Calculated properties

Crystal  Space group  Case  Functional  Result
Mg3Zn  Pm-3m  -  DFT (PBEsol)  density of states within about 0.2 eV of the Fermi level 0.409 states/eV per atom; mean Fermi velocity 10.83 10⁵ m/s
Ge2O6Sn  C2  +1.2% biaxial strain in the (001) plane  TPSS  volume 16.1 Å³/atom